Simulation summary

According to r2SCAN + Boltzmann transport, Ni4 W1 (I4/m, No. 87) (remark: this method missed its lab check) has a phonon-limited resistivity at 295 K (along a) of 32.5 μΩ cm, a phonon-limited resistivity at 295 K (along c) of 18.4 μΩ cm and a phonon-limited resistivity at 295 K (averaged over directions) of 25.9 μΩ cm.
According to r2SCAN + SOC + Boltzmann transport, In1 Lu2 Ni2 (Cmmm, No. 65) (a < b setting) (remark: the same calculation in r2SCAN missed its lab check) has a phonon-limited resistivity at 295 K (along a) of 10.8 μΩ cm, a phonon-limited resistivity at 295 K (along b) of 35.4 μΩ cm, a phonon-limited resistivity at 295 K (along c) of 12.9 μΩ cm and a phonon-limited resistivity at 295 K (averaged over directions) of 15.1 μΩ cm.